Simulation summary

| formula | symmetry | system | method | remark | result |
|---|---|---|---|---|---|
| cubic GaSb | - | K_i, in the growth that favours it most, with chemical potentials relative to the elements of -1.03 eV for K | r²SCAN+rVV10 with HSE06 band edges | an unsure finite-size correction; a lower state may be missing; not checked against measurements | defect formation energy ΔH_D,q (q = +1, E_F = E_V) 1.75 eV; formation energy with the Fermi level at midgap 2.19 eV |
| Si dangling bond (backed by three O) with added NH2 near the interface of nitrided SiO2 on Si(001) | - | 5.9 Å into the amorphous SiO2 from interface 1 | DFT (r2SCAN) | one site in one model; the site was built around H, so may be tight; a lower structure may be missing; not checked against measurements | NH2 binding energy (positive = bound) vs. the free radical, charge state 0 before and after 4.18 eV; E_b (positive = bound) vs. free NH2 radical, E_F = E_VBM of Si 4.18 eV; E_bind (gas-phase NH2 radical reference, >0 = bound), E_F at midgap of Si 4.18 eV; NH2-radical binding energy, positive if bound, Fermi level at the conduction-band bottom of Si 4.18 eV |
| N vacancy near the interface of a SiO2 layer on the polar faces of Al0.25Ga0.75N | - | 3.9 Å into the Al0.25Ga0.75N from interface 1, the metal face, (0001), of Al0.25Ga0.75N against SiO2, at a site bonded to 2 Al + 2 Ga, Fermi level at the VBM of Al0.25Ga0.75N, against N2 molecules | HISS | one site in one model; includes a wider rearrangement of the stack; not checked against measurements | E_form(q = +2) 0.55 eV; E_form(q = +1) 1.52 eV; E_form(q = 0) 5.30 eV |
| reaction Rh(C2H4)2(acac)* + O* → Rh(CH3C(O)CHC(CH2)O)(C2H4)2* + OH* on Rh(211) precovered with 7.9 O per nm² | - | 1.78 nm² cell, acac: acetylacetonate | RPBE//rev-vdW-DF2 | the barrier may be too high, as the path starts above the reactants' lowest state; it binds differently on the clean surface; the clean surface's cell may differ in width | transition-state destabilisation relative to the clean surface, both energies referenced to the gas (positive = less stable) 3.29 eV |
| ordered In0.5Ga0.5As | - | struck As lattice atom, CuAu-ordered zinc blende structure, bonded to 2 Ga and 2 In, 144-atom cell at 0 K, kicked along [1 -0.03 0.14], 47° from pointing at a bonded neighbour, on a line that passes 1.8 Å from the Ga atom 4.5 Å ahead, one trajectory after a recoil of 11.9 eV | r²SCAN molecular dynamics | - | ΔE_pot at 7.1 fs (relative to the pristine crystal) 0.74 eV; ΔE_pot at 9.2 fs (relative to the pristine crystal) 1.20 eV; ΔE_pot at 13.54 fs (relative to the pristine crystal) 2.31 eV; ΔE_pot at 18.17 fs (relative to the pristine crystal) 3.45 eV; ΔE_pot at 28.57 fs (relative to the pristine crystal) 4.70 eV; ΔE_pot at 40.49 fs (relative to the pristine crystal) 5.37 eV |
| CH3OH(ads) → CH2OH(ads) + H(ads) on Mo(110) at a Cl precoverage of 5.3 nm⁻² | - | 1.12 nm² cell | RPBE//rev-vdW-DF2 | not checked against measurements; the layer rearranges into a higher form than its reference, and a lower one may exist | reaction energy at infinite separation of the adsorbed species 0.24 eV |
| In-Ga-O in the amorphous phase (In:Ga at. ratio 1:2) | - | O atom (bonded to 1 In and 2 Ga; 3.40 Å from the defect) at an O vacancy (charge +2; the missing O was bonded to 1 In and 2 Ga; nearest metals In at 2.4 Å, Ga at 2.5 Å, Ga at 2.6 Å, Ga at 2.8 Å and Ga at 3.2 Å) | LAK on r²SCAN geometries | such values missed their lab check; a learned potential made the glass; includes a lasting rearrangement of the glass | C_Q(¹⁷O) 2.16 MHz |
| hexagonal La2O3 | P-3m1 | interstitial O, net spin 0 μB at charge 0 and 1 μB at charge -1, in a metastable form at charge -1 | HISS | one charge is never the lowest (negative U); from an extrapolated curve; such values missed their lab check | Franck–Condon shift d_FC in charge state -1, from the geometry of charge state 0 1.03 eV; S_HR in charge state -1, from the geometry of charge state 0 31 |
| gaseous ZnMe(OEt) | - | name: ethoxo(methyl)zinc | binary-encounter-Bethe (BEB) theory on G0W0 levels//ωB97X-D3(BJ) | not checked against measurements | total electron-impact ionization cross section at 70 eV 13.6 Å²; total electron-impact ionization cross section at 100 eV 13.6 Å²; total electron-impact ionization cross section at 200 eV 11.5 Å²; total electron-impact ionization cross section at 500 eV 7.26 Å²; total electron-impact ionization cross section at 1000 eV 4.57 Å² |
| twofold-coordinated N with a dangling bond (bonded to two Si) near Si3N4/Al0.25Ga0.75N interfaces on polar Al0.25Ga0.75N faces | - | 5.3 Å into the amorphous Si3N4 from interface 1, the metal face, (0001), of Al0.25Ga0.75N against Si3N4 | DFT (r2SCAN) | one site in one model; the same calculation in HSE06 missed its lab check | +1/0 CTL relative to the Al0.25Ga0.75N VBM 1.17 eV; 0/-1 CTL relative to the Al0.25Ga0.75N VBM 1.60 eV |
| wet-etch step in which aqueous F⁻ breaks the Ge-O bond of the GeO2 cluster model Ge(OH)3-OGe(OH)3 | - | 4 further explicit waters, etchant at 1 mol/L, associative path | LC-ωPBE-D3(BJ)/SMD//B3LYP-D4 | this method missed its lab check; the change with temperature is unreliable | log10 of the per-bond transition state theory rate in s⁻¹ at 80 °C in 1 M etchant 2.9 |
| Ge(111), with one H on each top Ge atom, after replacing 4.8 H per nm² by Cl | - | reaction H(surface) + HCl(g) → Cl(surface) + H2(g), 1.25 nm² cell | HSE06//r²SCAN+rVV10 | r2SCAN+rVV10 missed its lab check on metals | coverage-averaged reaction energy, 0 → this coverage -0.45 eV; coverage-averaged reaction energy, 2.4 nm⁻² → this coverage -0.38 eV |